Computed values

* Nb4ZnC2P in P-6m2, no. 187: TASK DOS within ~0.4 eV of EF 0.294 states/eV per atom